First-principles data

According to HISS, Si substituting for C close to the interface between SiO₂ and 4H-SiC(1-100) (5.6 Å into the 4H-SiC from interface 2, at a site bonded to 4 Si) (remark: one site in one model; shallow levels aren't counted) has an equilibrium charge state for EF = E_VBM of 4H-SiC of 1 e and a lowest-formation-energy charge state at the 4H-SiC conduction band minimum of 0.00 e.

At the HSE06 level, a vacancy on the C site near the Al₂O₃-on-4H-SiC(0001) interface (1.4 Å into the 4H-SiC from interface 1, the Si face, (0001), of 4H-SiC against Al2O3, at a site bonded to 4 Si) (remark: one site in one model; shallow levels aren't counted; the defect moves or rebonds away from this site) shows an equilibrium charge state for EF = E_VBM of 4H-SiC of 4 e and a lowest-formation-energy charge state at the 4H-SiC conduction band minimum of -2 e.